r²SCAN+rVV10 predicts that the reaction SiH2(g) + Cl* → SiH2Cl* (insertion in a surface bond) at a surface Si atom on Si(110) surface covered with adsorbed chlorine (slab model with a 1.25 nm² lateral cell) (remark: not checked against measurements; a structure isn't fully relaxed; includes the strain of a crowded layer) has an adsorption energy before reaction (negative if bound) of -0.47 eV and a reaction energy (from the separated reactants to the product) of -2.75 eV.